Computed values

Within r²SCAN+SOC + Boltzmann transport, HfCo$_{2}$Si$_{2}$ (I4/mmm) (remark: the same calculation in r2SCAN missed its lab check) is found to have an electron mean free path λ along a at 295 K, from the ρλ product and the phonon-limited resistivity of 9.31 nm, an electron mean free path λ along c at 295 K, from the ρλ product and the phonon-limited resistivity of 11.2 nm, a current-weighted average electronic mean free path in the a direction at 295 K of 10.8 nm and a λ$_{e}$ along c (current-weighted, T = 295 K) of 11.9 nm.